DFT results

compound & space group & theory & superconducting temperature at other mu star without 4f moments (0.10) [K] & superconducting temperature at other mu star without 4f moments (0.16) [K] \\
\hline
TmPdSn & P-62m & r2SCAN meta-GGA & 0.17 & 0.00 \\
TmNi4P2 & P42/mnm & r2SCAN meta-GGA & 0.14 & 0.00 \\
NdSb2 & Cmce & r2SCAN meta-GGA & 0.14 & 0.00 \\
TbNi2Si2 & I4/mmm, no. 139 & r2SCAN meta-GGA & 0.99 & 0.15 \\
Dy3SnC & Pm-3m, no. 221 & r2SCAN meta-GGA & 0.00 & 0.00 \\
Tm2Pd2Pb & P4/mbm & r2SCAN meta-GGA & 0.38 & 0.00 \\